DFT-HSE06 gives CuMnFeS4 [P4122] a calculated energy band gap of 0.44 eV.
DFT-r2SCAN gives SrLa2SnN4 [Cmcm] a calculated energy band gap of 0.83 eV.
DFT-HSE06 gives Rb3EuV2O8 [P-3m1] a calculated energy band gap of 3.45 eV.
DFT-HSE06 predicts that Rb2SrUTe4 [P2/m] has a calculated energy band gap of 1.56 eV.
DFT-HSE06 predicts that Ta2W2O11 [R-3m] has a calculated energy band gap of 4.34 eV.
DFT-HSE06 gives Ca2UPuN4 [P2/m] a calculated energy band gap of 0.55 eV.
DFT-HSE06 gives Pd6InBi [P4/mmm] a calculated energy band gap of 0.00 eV.
DFT-HSE06 predicts that CuMn2Ti3(PO4)6 [P1] has a calculated energy band gap of 3.39 eV.